| compound | system | method | remark | Arrhenius activation energy E_a with the adsorbed state as initial state, T = 250 °C [eV] | log10 of the surface reaction rate constant relative to the adsorbed state, k in s⁻¹, T = 250 °C | log10 of the reaction probability per impingement at T = 250 °C |
|---|---|---|---|---|---|---|
| a-HfO₂ with a surface OH coverage of 6.7 per nm² | reaction [C6H4N3]* + HfCp(NMe2)3 → NMe2* + [C6H4N3]Hf(C5H5)(NMe2)2* (HfCp(NMe2)3 = (cyclopentadienyl)tris(dimethylamido)hafnium) at a full inhibitor layer of benzotriazole (bound by benzotriazole + OH* → C6H4N3* + H2O; 4.2 per nm²), 1.19 nm² surface unit cell, gas-phase pressure of 10 Pa | transition-state theory on rev-vdW-DF2//r2SCAN+rVV10 | not checked against measurements; a higher saddle may lie on the way; from a constrained structure, not a true saddle; one patch of a glass that a learned potential made; with estimated vibrations | 2.94 | -20.3 | -32.5 |